| formula | space group | method | energy of mixing from Cu2HgSnTe4 and Ag2HgSnTe4 in the I-42m structure [meV/atom] |
|---|---|---|---|
| CuAg$_{3}$Hg$_{2}$Sn$_{2}$Te$_{8}$ | #5 | GGA-PBEsol | 1.015 |